Computed values

Compound; Space group; System; Theory; Remark; Result
Al1 Au1 Sr2; No. 38; -; rev-vdW-DF2; -; computed band gap 0.0 eV
Co4 Hf1 In4 Ni4 Zr3; No. 215; -; DFT (LDA); -; "mean density of states in a window of roughly ±0.4 eV centred on E_F 0.868 states/eV per atom; spin polarization near the Fermi level -7.06 %; largest local magnetic moment (spin contribution) 0.467 μB"
Mo3 S8 V1; No. 187; -; HSE06+D3(BJ); -; net magnetic moment μ 0.1 μB per atom
Ba6 Ni5 S15; No. 155; -; DFT-r2SCAN; -; mean density of states in a window of roughly ±0.4 eV centred on E_F 0.567 states/eV per atom
Ga1 Li1 Pt1 Zr1; No. 216; -; DFT-PBEsol; without LO-TO splitting; highest optical phonon frequency at Γ 390 cm-1
CsCN (caesium cyanide); No. 9; at 0.5 GPa; PET-OMAD-S (machine-learned potential); -; "Hill shear modulus 3.41 GPa; Young's modulus (Voigt–Reuss–Hill average) 9.52 GPa; Hill-averaged Poisson ratio 0.394; speed of sound (longitudinal, polycrystalline) 2.531 km s⁻¹; transverse sound velocity v_t of the polycrystalline aggregate 1.058 km s⁻¹; Debye temperature from elastic constants 116.2 K"
Al2 La1 O6 Y1; No. 51; ordered Pmma structure with 33% unlike-atom pairs; TPSS; doubtful: it includes the strain energy of another functional's geometry; E_form -3.4 eV/atom
C1 Ga1 Mn1 Nb1; No. 187; -; PET-OMat-S (machine-learned potential); without LO-TO splitting; highest optical phonon frequency at Γ 617 cm-1
GaSiTe3; C2/m; -; r2SCAN+D3(BJ); -; "ρ_calc 5.453 g/cc; average nearest-neighbor distance 2.533 angstrom; lattice parameter a 6.868 angstrom; unit-cell parameter b 11.91 angstrom; unit-cell parameter c 7.506 angstrom; lattice angle β of the conventional cell 107.5 degrees"
Hf1 Lu2 N2 S2; No. 139; cell parameters taken from Ce2HfN2S2; DFT-r2SCAN; -; computed minimum direct energy gap 1.308 eV
Zr3Ni4Ge2Si2; Immm; -; HISS; -; mean density of states in a window of roughly ±0.4 eV centred on E_F 0.252 states/eV per atom
VAsSiO; Pmma; -; DFT-PBEsol; -; "ρ_calc 5.254 g/cc; average nearest-neighbor distance 2.039 angstrom; lattice parameter a 5.515 angstrom; unit-cell parameter b 3.613 angstrom; unit-cell parameter c 5.391 angstrom; avg. NN distance at the V site (2 neighbors) 2.068 angstrom"
Ag1 Co2 Nb1; No. 221; -; LAK; -; "mean density of states in a window of roughly ±0.4 eV centred on E_F 0.746 states/eV per atom; energy relative to the Fm-3m ordering -38.89 meV atom⁻¹"
Br2 Cl2 I2 Rb2 Te1; No. 12; -3% axial strain in the [010] direction; GW (G0W0@PBEsol); -; computed minimum direct energy gap 3.580 eV
Au5 Fe1 Pt1 Rh1; No. 25; -; rev-vdW-DF2; -; "mean density of states in a window of roughly ±0.2 eV centred on E_F 0.665 states/eV per atom; spin polarization near the Fermi level -40.57 %; largest local magnetic moment (spin contribution) 3.140 μB"
Al1 Mg2 Na1 S3 Se1; No. 8; -; DFT-r2SCAN; -; effective mass of electrons 0.28 m0